With HSE06 (partly with r2SCAN force constants) + T-matrix and Boltzmann transport, we obtain for Ti on Zn's site in ZnInGaO4 in R3m (ordered model, charge +2, no free-carrier scattering, 1e20 defects/cm³) (remark: the same calculation in r2SCAN missed its lab check on dopants that give free carriers; the defect's scattering is probably a little low; the real, disordered material conducts heat much less well) a mean phonon-defect scattering rate τ⁻¹ at a frequency of 0.5 THz of 0.021 ns⁻¹, a mean phonon-defect scattering rate τ⁻¹ at a frequency of 1 THz of 0.36 ns⁻¹, a mean phonon-defect scattering rate τ⁻¹ at a frequency of 1.5 THz of 2.4 ns⁻¹, a mean phonon-defect scattering rate τ⁻¹ at a frequency of 2 THz of 18 ns⁻¹, a mean phonon-defect scattering rate τ⁻¹ at a frequency of 3 THz of 58 ns⁻¹ and a mean phonon-defect scattering rate τ⁻¹ at a frequency of 4 THz of 50 ns⁻¹.
With HSE06 (partly with r2SCAN force constants) + T-matrix and Boltzmann transport, we obtain for P on O's site in monoclinic HfO2 in P21/c (threefold O site, charge +5, P relaxed off the site, like an interstitial beside a vacancy, no free-carrier scattering, 1e20 defects/cm³) (remark: the same calculation in r2SCAN missed its lab check on dopants that give free carriers; the defect's scattering is probably a little low; the host's anharmonic force constants fit less well than usual) a mean phonon-defect scattering rate τ⁻¹ at a frequency of 1.5 THz of 17 ns⁻¹, a mean phonon-defect scattering rate τ⁻¹ at a frequency of 2 THz of 57 ns⁻¹, a mean phonon-defect scattering rate τ⁻¹ at a frequency of 3 THz of 140 ns⁻¹, a mean phonon-defect scattering rate τ⁻¹ at a frequency of 4 THz of 160 ns⁻¹, a mean phonon-defect scattering rate τ⁻¹ at a frequency of 6 THz of 190 ns⁻¹ and a mean phonon-defect scattering rate τ⁻¹ at a frequency of 8 THz of 200 ns⁻¹.